Computed values

[PBEsol] cubic F4 K1 Li3 [Pm-3m, No. 221]: ρ = 2.307 g/cm^3, mean nearest-neighbour (NN) spacing = 2.304 angstrom, cell parameter a = 4.608 angstrom, mean nearest-neighbour (NN) distance of lithium for a coordination number of 6 = 2.304 angstrom, mean nearest-neighbour (NN) distance of potassium for a coordination number of 6 = 2.304 angstrom
[r2SCAN] A15 Nb3Ga [Pm-3n]: ρ = 8.432 g/cm^3, mean nearest-neighbour (NN) spacing = 2.655 angstrom, cell parameter a = 5.158 angstrom, mean bond length between the Ga site and its 12 nearest neighbours = 2.883 angstrom [experimental value: a = 5.181 Å (Cr3Ga type)]
[PBEsol] tetragonal Ba1 Mo2 O8 Pb1 [I-4, No. 82]: ρ = 5.931 g/cm^3, mean nearest-neighbour (NN) spacing = 1.923 angstrom, cell parameter a = 5.509 angstrom, lattice parameter c = 12.26 angstrom, mean nearest-neighbour (NN) distance of barium for a coordination number of 8 = 2.697 angstrom, mean nearest-neighbour (NN) distance of lead for a coordination number of 8 = 2.641 angstrom
[PBEsol] tetragonal Be1 Hg1 S2 [P-4m2, No. 115]: ρ = 5.943 g/cm^3, mean nearest-neighbour (NN) spacing = 2.237 angstrom, cell parameter a = 3.690 angstrom, lattice parameter c = 5.617 angstrom, mean bond length between the Be site and its 4 nearest neighbours = 2.141 angstrom
[r2SCAN] NbVRuC [P-6m2]: ρ = 8.487 g/cm^3, mean nearest-neighbour (NN) spacing = 2.231 angstrom, cell parameter a = 2.961 angstrom, lattice parameter c = 13.24 angstrom, mean bond length between the V site and its 3 nearest neighbours = 2.020 angstrom
[PBEsol] beta-lithium aluminide, ε_[110] = +2%, uniaxial: ρ = 1.768 g/cm^3, mean nearest-neighbour (NN) spacing = 2.731 angstrom, minimum first-shell coordination distance d_min of Al = 2.733 angstrom, d_max from Al to its first coordination shell = 2.759 angstrom, ⟨ε⊥⟩ = -0.486 % [experimental value: unstrained LiAl (δ, cubic, Fd-3m): density = 1.725 g/cm³]
[PBEsol] BN [F-43m], -4.5% biaxial strain in the (001) plane: ρ = 3.774 g/cm^3, mean nearest-neighbour (NN) spacing = 1.526 angstrom, minimum first-shell coordination distance d_min of B = 1.526 angstrom, d_max from B to its first coordination shell = 1.526 angstrom, relative change in the (001) interplanar spacing = 2.029 % [experimental value: unstrained BN (cubic, zincblende, F-43m): density = 3.48 g/cm³ (theoretical density)]
[r2SCAN] Zn2SSe [P-6m2]: ρ = 5.682 g/cm^3, mean nearest-neighbour (NN) spacing = 2.590 angstrom, cell parameter a = 3.685 angstrom, lattice parameter c = 6.010 angstrom, mean bond length between the Zn site and its 6 nearest neighbours = 2.605 angstrom
[PBEsol] tetragonal Ir1 Rh1 [P4/mmm, No. 123]: ρ = 17.79 g/cm^3, mean nearest-neighbour (NN) spacing = 2.689 angstrom, mean nearest-neighbour (NN) distance of iridium for a coordination number of 12 = 2.690 angstrom, mean nearest-neighbour (NN) distance of rhodium for a coordination number of 12 = 2.690 angstrom
[PBEsol] trigonal C2 Hf2 N1 Zr1 [P-3m1, No. 164]: ρ = 11.07 g/cm^3, mean nearest-neighbour (NN) spacing = 2.275 angstrom, cell parameter a = 3.251 angstrom, lattice parameter c = 7.971 angstrom, mean bond length between the Zr site and its 6 nearest neighbours = 2.337 angstrom
[PBEsol] hexagonal Cu2 Sb1 Sn1 [P-6m2, No. 187]: ρ = 8.199 g/cm^3, mean nearest-neighbour (NN) spacing = 2.597 angstrom, cell parameter a = 4.145 angstrom, lattice parameter c = 5.004 angstrom, mean bond length between the Sn site and its 6 nearest neighbours = 2.702 angstrom
[PBEsol] beta-cristobalite silica [I-42d, No. 122]: ρ = 2.198 g/cm^3, mean nearest-neighbour (NN) spacing = 1.617 angstrom, cell parameter a = 4.977 angstrom, lattice parameter c = 7.328 angstrom, d_min(Si–any atom) = 1.617 angstrom [experimental value: a = 5.07, c = 7.17 Å (β-cristobalite); SiO2 (α-tridymite): density = 2.26 g/cm³]
[PBEsol] cubic Li3 Na1 Te2 [Pn-3m, No. 224]: ρ = 3.292 g/cm^3, mean nearest-neighbour (NN) spacing = 2.904 angstrom, cell parameter a = 6.707 angstrom, mean nearest-neighbour (NN) distance of lithium for a coordination number of 4 = 2.904 angstrom, mean nearest-neighbour (NN) distance of sodium for a coordination number of 4 = 2.904 angstrom
[PBEsol] cubic Cu3 Pt1 [Pm-3m, No. 221], ε_[001] = -1.2%, uniaxial: ρ = 13.00 g/cm^3, mean nearest-neighbour (NN) spacing = 2.585 angstrom, minimum first-shell coordination distance d_min of Pt = 2.585 angstrom, d_max from Pt to its first coordination shell = 2.607 angstrom, ⟨ε⊥⟩ = 0.524 %
[PBEsol] cubic C4 Si1 Sn3 [P-43m, No. 215]: ρ = 6.261 g/cm^3, mean nearest-neighbour (NN) spacing = 2.018 angstrom, cell parameter a = 4.858 angstrom, mean nearest-neighbour (NN) distance of silicon for a coordination number of 4 = 1.928 angstrom, mean nearest-neighbour (NN) distance of tin for a coordination number of 4 = 2.168 angstrom
[PBEsol] tetragonal Cu1 Ga1 Ti2 [I4/mmm, No. 139]: ρ = 6.586 g/cm^3, mean nearest-neighbour (NN) spacing = 2.715 angstrom, cell parameter a = 3.920 angstrom, lattice parameter c = 7.513 angstrom, mean bond length between the Ga site and its 12 nearest neighbours = 2.734 angstrom